Simulation summary

crystal & system & functional & remark & result \\
\hline
α-cristobalite SiO$_2$(101) surface with 4.9 single silanol groups per nm² & band of the Hf-O stretch of OH bonded to Hf and Zr (mixed with the skeletal bend at Zr bonded to three Cl and two O; one mode per cell) at the reacting site after the step Hf-O-H* + ZrCl4 → Hf-O-ZrCl3* + HCl (earlier: HfCl4 binds at O-H and loses Cl as HCl, then H2O replaces the grafted group's Cl with OH, releasing HCl (three times)), 1.6 nm² cell & GGA-PBEsol & the product may have lower forms & ⟨d⟩ of the stretching bonds 2.067 Å \\
the 180° domain wall on (010) in polar orthorhombic (Pca21) HfO2 & with the tetragonal pattern reversed and the polar layers in register, which is locally Pbca, strained across the polar axis by 0% along a and -3% along b & r2SCAN+rVV10 & - & mean bond length about Hf atoms at the energy maximum along the wall-migration path 2.170 Å \\
indium zinc oxide (amorphous, 1 In per 3 Zn) & Zn atom (bonded to 4 O at 1.95 to 2.03 Å), defect-free, quenched sample 5 & LAK on r2SCAN geometries & such values missed their lab check; a learned potential made the glass; the sign means little, as η is near 1 & ⁶⁷Zn C_Q 13.8 MHz \\
N on Si's site near the interface of pseudomorphic Si0.75Ge0.25 on Si(001) & 3.1 Å into the Si0.75Ge0.25 from interface 1 & HISS & one site in one model; shallow levels aren't counted & thermodynamically stable charge state for E$_F$ at the Si$_{0.75}$Ge$_{0.25}$ valence band maximum 1 e; thermodynamically stable charge state at E$_F$ = E$_{CBM}$ in Si$_{0.75}$Ge$_{0.25}$ -1 e \\